Calculated properties

| Formula | System | Method | Remark | Electron barrier height for polarization directed away from the interface [eV] | EC − EF at the interface that the polarisation points towards [eV] | Depth of the valence-band maximum below the electrode Fermi level (P away from the interface) [eV] | Hole barrier height for polarization directed toward the interface [eV] |
|---|---|---|---|---|---|---|---|
| a shorted capacitor of polar (Pca21) HfO2 (001) between NiO2-ended LaNiO3(001) electrodes | 8 cation planes thick, cubic perovskite LaNiO3 strained to fit the film, abrupt single-domain model, polarization counted from cubic fluorite | PBEsol on r²SCAN+rVV10 geometries | the same calculation in HSE06 missed its lab check; the electrode is strained by up to 6.6%; an electrode reconstructed; a band edge is near the Fermi level in r2SCAN+rVV10, so carriers may spill into the film | 4.29 | 4.07 | 0.08 | 0.30 |